DFT results

| crystal | space group | theory | result |
|---|---|---|---|
| CoIrAl2 | I4/mmm | GGA-PBEsol | R(589 nm) 44.95 %; refractive index at a wavelength of 589 nm 2.658; extinction coefficient at 589 nm 2.436; refractive index at a wavelength of 193 nm 2.425; extinction coefficient at 193 nm 2.111 |
| AgNiRhW | P4mm | HSE | electronic density of states near the Fermi level (within about 0.2 eV) 0.765 states/eV per atom; mean Fermi speed 4.132 10⁵ m/s |